Relaxed structures from a DFT study of RuF5 adsorbed on Al-terminated RuAl(100) precovered with 14.9 H per nm²

They can include metastable forms and reference structures, such as a clean host or a free molecule. Learned potentials proposed many of the starting structures, and made any amorphous part.

A slab (Al48F5H16Ru37), relaxed in rev-vdW-DF2 with the first 48 atoms held:
106
Lattice="10.7907 0 0 -4.1503 9.9606 0 0 0 25" pbc="T T F"
Al 0 0 6
Al 4.15 0.83 6
Al 8.3 1.66 6
Al 1.66 2.49 6
Al 5.81 3.32 6
Al -0.83 4.15 6
Al 3.32 4.98 6
Al 7.471 5.81 6
Al 0.83 6.64 6
Al 4.98 7.471 6
Al -1.66 8.3 6
Al 2.49 9.131 6
Ru 2.075 0.415 7.496
Ru 6.225 1.245 7.496
Ru -0.415 2.075 7.496
Ru 3.735 2.905 7.496
Ru 7.886 3.735 7.496
Ru 1.245 4.565 7.496
Ru 5.395 5.395 7.496
Ru -1.245 6.225 7.496
Ru 2.905 7.056 7.496
Ru 7.055 7.886 7.496
Ru 0.415 8.716 7.496
Ru 4.565 9.546 7.496
Al 0 0 8.993
Al 4.15 0.83 8.993
Al 8.3 1.66 8.993
Al 1.66 2.49 8.993
Al 5.81 3.32 8.993
Al -0.83 4.15 8.993
Al 3.32 4.98 8.993
Al 7.471 5.81 8.993
Al 0.83 6.64 8.993
Al 4.98 7.471 8.993
Al -1.66 8.3 8.993
Al 2.49 9.131 8.993
Ru 2.075 0.415 10.489
Ru 6.225 1.245 10.489
Ru -0.415 2.075 10.489
Ru 3.735 2.905 10.489
Ru 7.886 3.735 10.489
Ru 1.245 4.565 10.489
Ru 5.395 5.395 10.489
Ru -1.245 6.225 10.489
Ru 2.905 7.056 10.489
Ru 7.055 7.886 10.489
Ru 0.415 8.716 10.489
Ru 4.565 9.546 10.489
Al 4.163 0.83 11.922
Al -0.826 4.163 11.922
Al 6.629 9.952 11.915
Al 8.304 1.653 11.965
Al 1.661 2.497 11.964
Al 5.805 3.318 11.956
Al 3.324 4.991 11.955
Al 7.472 5.804 11.955
Al 0.829 6.632 11.972
Al 4.974 7.471 11.963
Al -1.658 8.303 11.962
Al 2.484 9.133 11.975
Ru 2.072 0.418 13.512
Ru 6.249 1.261 13.546
Ru -0.411 2.075 13.515
Ru 3.725 2.911 13.53
Ru 7.885 3.722 13.523
Ru 1.271 4.567 13.542
Ru 5.396 5.393 13.464
Ru -1.258 6.247 13.542
Ru 2.891 7.064 13.532
Ru 7.064 7.878 13.521
Ru 0.411 8.697 13.527
Ru 4.547 9.535 13.547
Al 4.164 0.821 14.65
Al -0.825 4.165 14.652
Al 6.633 9.952 14.658
Al 5.8 3.388 14.866
Al 3.381 5.006 14.874
Al 7.406 5.797 14.863
Al 4.982 7.401 14.859
Al 8.298 1.652 14.978
Al 1.663 2.497 14.959
Al 0.834 6.64 14.976
Al -1.654 8.297 14.971
Al 2.485 9.125 14.977
H 2.067 0.419 15.194
H 6.216 1.265 15.22
H -0.412 2.082 15.197
H 3.722 2.849 15.206
H 7.953 3.717 15.199
H 1.256 4.563 15.216
H -1.264 6.219 15.216
H 2.871 7.081 15.2
H 7.071 7.938 15.196
H 0.408 8.718 15.203
H 4.578 9.524 15.222
H 8.406 1.684 16.567
H 1.621 2.426 16.553
F 5.773 3.314 16.633
F 3.359 4.994 16.639
Ru 5.416 5.389 16.587
F 7.489 5.769 16.629
H 0.782 6.595 16.564
F 5.047 7.463 16.625
H -1.686 8.407 16.56
H 2.426 9.167 16.565
F 5.433 5.386 18.494

A slab (Al48F5H16Ru37), relaxed in rev-vdW-DF2 with the first 48 atoms held:
106
Lattice="10.7907 0 0 -4.1503 9.9606 0 0 0 25" pbc="T T F"
Al 0 0 6
Al 4.15 0.83 6
Al 8.3 1.66 6
Al 1.66 2.49 6
Al 5.81 3.32 6
Al -0.83 4.15 6
Al 3.32 4.98 6
Al 7.471 5.81 6
Al 0.83 6.64 6
Al 4.98 7.471 6
Al -1.66 8.3 6
Al 2.49 9.131 6
Ru 2.075 0.415 7.496
Ru 6.225 1.245 7.496
Ru -0.415 2.075 7.496
Ru 3.735 2.905 7.496
Ru 7.886 3.735 7.496
Ru 1.245 4.565 7.496
Ru 5.395 5.395 7.496
Ru -1.245 6.225 7.496
Ru 2.905 7.056 7.496
Ru 7.055 7.886 7.496
Ru 0.415 8.716 7.496
Ru 4.565 9.546 7.496
Al 0 0 8.993
Al 4.15 0.83 8.993
Al 8.3 1.66 8.993
Al 1.66 2.49 8.993
Al 5.81 3.32 8.993
Al -0.83 4.15 8.993
Al 3.32 4.98 8.993
Al 7.471 5.81 8.993
Al 0.83 6.64 8.993
Al 4.98 7.471 8.993
Al -1.66 8.3 8.993
Al 2.49 9.131 8.993
Ru 2.075 0.415 10.489
Ru 6.225 1.245 10.489
Ru -0.415 2.075 10.489
Ru 3.735 2.905 10.489
Ru 7.886 3.735 10.489
Ru 1.245 4.565 10.489
Ru 5.395 5.395 10.489
Ru -1.245 6.225 10.489
Ru 2.905 7.056 10.489
Ru 7.055 7.886 10.489
Ru 0.415 8.716 10.489
Ru 4.565 9.546 10.489
Al 4.147 0.83 11.914
Al 8.314 1.655 11.921
Al -1.659 8.293 11.92
Al 10.778 0 11.965
Al 1.662 2.506 11.964
Al 5.811 3.325 11.953
Al -0.815 4.144 11.971
Al 3.311 4.994 11.963
Al 7.469 5.816 11.952
Al 0.831 6.625 11.977
Al 4.967 7.464 11.954
Al 2.501 9.131 11.968
Ru 2.058 0.421 13.523
Ru 6.231 1.256 13.53
Ru -0.384 2.072 13.53
Ru 3.73 2.916 13.514
Ru 7.896 3.741 13.512
Ru 5.392 5.399 13.463
Ru -1.251 6.198 13.534
Ru 2.888 7.07 13.543
Ru 7.038 7.889 13.519
Ru 0.43 8.711 13.528
Ru 4.568 9.521 13.548
Ru 1.253 4.565 13.556
Al 4.148 0.844 14.646
Al -1.667 8.279 14.637
Al 8.323 1.662 14.654
Al 5.8 3.4 14.851
Al 3.37 5 14.868
Al 7.409 5.79 14.86
Al 4.983 7.403 14.876
Al 10.786 -0.001 14.971
Al 1.658 2.506 14.982
Al -0.814 4.15 14.976
Al 0.83 6.623 14.978
Al 2.497 9.124 14.981
H 2.117 0.38 15.213
H 6.243 1.277 15.21
H -0.415 2.07 15.206
H 3.73 2.861 15.189
H 7.927 3.679 15.188
H 1.263 4.566 15.222
H -1.267 6.221 15.207
H 2.868 7.076 15.211
H 7.089 7.913 15.194
H 0.366 8.747 15.218
H 4.566 9.537 15.222
H 1.733 2.426 16.568
F 5.832 3.293 16.618
H -0.868 4.075 16.563
F 3.369 4.958 16.634
Ru 5.42 5.374 16.585
F 7.476 5.837 16.625
H 0.76 6.691 16.565
F 4.998 7.423 16.641
H 2.456 9.226 16.57
H -4.133 9.956 16.563
F 5.442 5.352 18.492

A slab (Al48F5H16Ru37), relaxed in rev-vdW-DF2 with the first 48 atoms held:
106
Lattice="10.7907 0 0 -4.1503 9.9606 0 0 0 25" pbc="T T F"
Al 0 0 6
Al 4.15 0.83 6
Al 8.3 1.66 6
Al 1.66 2.49 6
Al 5.81 3.32 6
Al -0.83 4.15 6
Al 3.32 4.98 6
Al 7.471 5.81 6
Al 0.83 6.64 6
Al 4.98 7.471 6
Al -1.66 8.3 6
Al 2.49 9.131 6
Ru 2.075 0.415 7.496
Ru 6.225 1.245 7.496
Ru -0.415 2.075 7.496
Ru 3.735 2.905 7.496
Ru 7.886 3.735 7.496
Ru 1.245 4.565 7.496
Ru 5.395 5.395 7.496
Ru -1.245 6.225 7.496
Ru 2.905 7.056 7.496
Ru 7.055 7.886 7.496
Ru 0.415 8.716 7.496
Ru 4.565 9.546 7.496
Al 0 0 8.993
Al 4.15 0.83 8.993
Al 8.3 1.66 8.993
Al 1.66 2.49 8.993
Al 5.81 3.32 8.993
Al -0.83 4.15 8.993
Al 3.32 4.98 8.993
Al 7.471 5.81 8.993
Al 0.83 6.64 8.993
Al 4.98 7.471 8.993
Al -1.66 8.3 8.993
Al 2.49 9.131 8.993
Ru 2.075 0.415 10.489
Ru 6.225 1.245 10.489
Ru -0.415 2.075 10.489
Ru 3.735 2.905 10.489
Ru 7.886 3.735 10.489
Ru 1.245 4.565 10.489
Ru 5.395 5.395 10.489
Ru -1.245 6.225 10.489
Ru 2.905 7.056 10.489
Ru 7.055 7.886 10.489
Ru 0.415 8.716 10.489
Ru 4.565 9.546 10.489
Al 4.157 0.815 11.94
Al -0.828 4.152 11.938
Al 8.312 1.652 11.981
Al 1.642 2.488 11.973
Al 5.822 3.32 11.957
Al 3.319 5.009 11.956
Al 7.467 5.812 11.971
Al 0.827 6.638 11.985
Al 4.978 7.471 11.978
Al -1.657 8.304 11.978
Al 2.493 9.131 11.99
Al 6.628 9.951 11.975
Ru 3.728 2.922 13.43
Ru 2.05 0.408 13.512
Ru 6.254 1.255 13.535
Ru -0.399 2.058 13.527
Ru 7.87 3.723 13.526
Ru 1.268 4.569 13.54
Ru 5.388 5.384 13.49
Ru -1.254 6.239 13.541
Ru 2.894 7.054 13.538
Ru 7.062 7.891 13.527
Ru 0.413 8.717 13.538
Ru 4.566 9.539 13.546
Al 4.132 0.907 14.672
Al -0.824 4.139 14.662
Al 5.724 3.333 14.884
Al 3.369 4.933 14.89
Al 7.411 5.801 14.867
Al 4.985 7.425 14.869
Al 10.785 0.003 14.994
Al 8.317 1.65 14.989
Al 1.755 2.494 14.977
Al 0.834 6.652 14.988
Al -1.658 8.309 14.985
Al 2.491 9.129 14.981
H 2.035 0.39 15.182
H 6.271 1.24 15.204
H -0.371 2.09 15.199
H 7.916 3.713 15.196
H 1.202 4.573 15.211
H -1.26 6.208 15.214
H 2.879 7.06 15.201
H 7.082 7.915 15.191
H 0.405 8.766 15.208
H 4.563 9.528 15.211
H 8.362 1.721 16.574
H 1.663 2.48 16.567
F 5.782 3.299 16.65
Ru 5.4 5.363 16.596
F 7.469 5.75 16.629
H 0.785 6.594 16.574
F 5.006 7.415 16.631
H -1.635 8.36 16.572
H 2.444 9.164 16.569
H -4.146 9.954 16.578
F 3.346 4.992 16.654
F 5.417 5.364 18.495

A slab (Al48H16Ru36), relaxed in rev-vdW-DF2 with the first 48 atoms held:
100
Lattice="10.7907 0 0 -4.1503 9.9606 0 0 0 25" pbc="T T F"
Al 0 0 6
Al 4.15 0.83 6
Al 8.3 1.66 6
Al 1.66 2.49 6
Al 5.81 3.32 6
Al -0.83 4.15 6
Al 3.32 4.98 6
Al 7.471 5.81 6
Al 0.83 6.64 6
Al 4.98 7.471 6
Al -1.66 8.3 6
Al 2.49 9.131 6
Ru 2.075 0.415 7.496
Ru 6.225 1.245 7.496
Ru -0.415 2.075 7.496
Ru 3.735 2.905 7.496
Ru 7.886 3.735 7.496
Ru 1.245 4.565 7.496
Ru 5.395 5.395 7.496
Ru -1.245 6.225 7.496
Ru 2.905 7.056 7.496
Ru 7.055 7.886 7.496
Ru 0.415 8.716 7.496
Ru 4.565 9.546 7.496
Al 0 0 8.993
Al 4.15 0.83 8.993
Al 8.3 1.66 8.993
Al 1.66 2.49 8.993
Al 5.81 3.32 8.993
Al -0.83 4.15 8.993
Al 3.32 4.98 8.993
Al 7.471 5.81 8.993
Al 0.83 6.64 8.993
Al 4.98 7.471 8.993
Al -1.66 8.3 8.993
Al 2.49 9.131 8.993
Ru 2.075 0.415 10.489
Ru 6.225 1.245 10.489
Ru -0.415 2.075 10.489
Ru 3.735 2.905 10.489
Ru 7.886 3.735 10.489
Ru 1.245 4.565 10.489
Ru 5.395 5.395 10.489
Ru -1.245 6.225 10.489
Ru 2.905 7.056 10.489
Ru 7.055 7.886 10.489
Ru 0.415 8.716 10.489
Ru 4.565 9.546 10.489
Al 10.782 0.002 11.893
Al 4.162 0.817 11.904
Al 8.304 1.653 11.94
Al 1.655 2.49 11.94
Al 5.81 3.3 11.898
Al -0.823 4.161 11.897
Al 3.308 4.986 11.894
Al 7.489 5.81 11.896
Al 0.823 6.635 11.945
Al 4.97 7.488 11.901
Al -1.648 8.306 11.944
Al 2.479 9.135 11.95
Ru 2.072 0.416 13.531
Ru -0.414 2.08 13.531
Ru 3.716 2.889 13.539
Ru 7.906 3.715 13.529
Ru 1.267 4.566 13.544
Ru 5.395 5.394 13.457
Ru 2.867 7.076 13.533
Ru 7.071 7.902 13.525
Ru 6.251 1.248 13.577
Ru -1.25 6.246 13.57
Ru 0.416 8.683 13.563
Ru 4.542 9.552 13.57
Al 4.157 0.799 14.646
Al -0.003 0.014 14.653
Al 5.803 3.376 14.667
Al -0.806 4.159 14.652
Al 3.369 5.007 14.675
Al 7.415 5.803 14.664
Al 4.971 7.42 14.651
Al 8.307 1.653 14.986
Al 1.653 2.49 14.954
Al 0.827 6.629 14.987
Al -1.651 8.307 14.974
Al 2.48 9.128 14.988
H 2.059 0.418 15.219
H -0.421 2.097 15.219
H 3.744 2.812 15.237
H 7.994 3.751 15.226
H 1.297 4.565 15.229
H 2.861 7.071 15.218
H 7.033 7.988 15.223
H 0.42 8.696 15.245
H 6.182 1.302 15.268
H -1.302 6.182 15.262
H 4.616 9.489 15.262
H 8.358 1.726 16.59
H 1.646 2.477 16.565
H 0.842 6.541 16.588
H -1.725 8.35 16.579
H 2.492 9.123 16.591
